Simulation summary

| compound | system | method | remark | result |
|---|---|---|---|---|
| free-standing HfO2 slab (parent phase: monoclinic P21/c, orientation: (100), cation layers: 8) | no adsorbates | r²SCAN+rVV10 | not checked against measurements; the k-mesh can miss a band edge | ionisation energy (mean of both faces) 7.56 eV; electron affinity (mean of both faces) 3.37 eV; calculated band gap (counting any surface states) 4.19 eV |
| H-saturated Si(100)-2×1 (two H per dimer, one on each Si) | band of the symmetric C-H stretch of CH3 bonded to C (one mode per cell) at the reacting site after the step Si-H* + Si(nPr)(OMe)3 → Si-Si(nPr)(OMe)2* + MeOH, 1.2 nm² surface cell | DFT-PBEsol | not checked against measurements; the product may have lower forms; rough, from few k-points | infrared intensity (per cell, summed over both in-plane directions) 17 km/mol |
| a-InGaZnO4 (cooling rate 270 K/ps) | O atom (bonded to 1 In, 1 Ga and 1 Zn; 2.74 Å from the defect) at an O vacancy holding one H (charge +1; as H on metal; the missing O was bonded to 2 In, 1 Ga and 1 Zn; nearest metals Ga at 1.8 Å, In at 2.2 Å, In at 2.3 Å, Zn at 2.4 Å and In at 3.6 Å) | HSE06 on r²SCAN geometries | such values missed their lab check; a learned potential made the glass; the sign means little, as η is near 1 | quadrupole coupling C_Q of ¹⁷O -2.65 MHz |
| helium–manganese neutral-atom pair in isolation | pair potential normalized to the Coulomb repulsion of the bare nuclei, lowest electronic state obtained | scalar-relativistic r²SCAN | not checked against measurements | screening function (0.25 Å apart) 0.260; screening function (0.3 Å apart) 0.206; screening function (0.35 Å apart) 0.163; screening function (0.4 Å apart) 0.131; screening function (0.45 Å apart) 0.106; screening function (0.5 Å apart) 0.0870 |
| amorphous phase of In-Ga-Zn-O with 1:1:2 cation stoichiometry | Ga atom (bonded to 4 O at 1.84 to 1.89 Å), defect-free, melt-quenched sample 5 | DFT-r2SCAN | such values missed their lab check; a learned potential made the glass | quadrupole coupling C_Q of ⁷¹Ga -8.8 MHz; field-gradient asymmetry η 0.85 |
| amorphous In-Ga-Zn oxide (In:Ga:Zn = 2:1:2) | O atom (neighbours Zn at 1.95 Å (which has 4 O), In at 2.17 Å (5 O), In at 2.23 Å (6 O), In at 2.23 Å (4 O); 3.13 Å from the defect) at an O vacancy holding one H (charge 0; as H on metal; the missing O was bonded to 2 In and 1 Zn; nearest metals Zn at 1.8 Å, In at 2.1 Å, In at 2.4 Å, Zn at 2.9 Å and Ga at 3.6 Å) | HSE06 on r²SCAN geometries | a learned potential made the glass; this form is never the stable one in HSE06 | net s spin on the atom (in its PAW sphere) 0.006 electrons; net p spin on the atom (in its PAW sphere) 0.060 electrons |
| gas-phase reaction PH2(tBu) + H2O → PH(tBu)(OH) + H2 | - | CCSD(T)//PBE0-D3(BJ) | not checked against measurements | reaction enthalpy at 298 K 9.6 kJ/mol |
| otherwise clean 2×1-reconstructed Ge(001) under an in-plane strain of +1.5% | reaction H* + H* → H2(g) (recombinative desorption) at the two atoms of one dimer (Ge-H and Ge-H), 2.64 nm² supercell | r²SCAN+rVV10 | - | zero-point correction to the activation barrier -0.13 eV; zero-point correction to the reaction energy (to the separated products) -0.13 eV |